Computed values

| formula | space group | case | theory | density of states within about 0.4 eV of the Fermi energy [states/eV per atom] |
|---|---|---|---|---|
| BaCu8P4 | P-1 | Zn substituting for Cu (11-fold site), 1 in 16 | HSE06 | 0.209 |